Calculated properties

When SnCd₄Se₅ (#82) is calculated with MACE-MPA-0 (machine-learned potential) (remark: without LO-TO splitting), the highest phonon wavenumber at q = 0 (without LO–TO splitting) is 159 cm^-1.
When MnRuAuAl (F-43m) is calculated with PET-OMat-S (machine-learned potential) (remark: without LO-TO splitting), the highest phonon wavenumber at q = 0 (without LO–TO splitting) is 256 cm^-1.
When InSnSb₂ (#166) is calculated with AM05 (remark: without LO-TO splitting), the highest phonon wavenumber at q = 0 (without LO–TO splitting) is 127 cm^-1.
We ran PET-OMat-S (machine-learned potential) on InAlPSb (R3m) (remark: without LO-TO splitting) and found that its highest phonon wavenumber at q = 0 (without LO–TO splitting) is 333 cm^-1.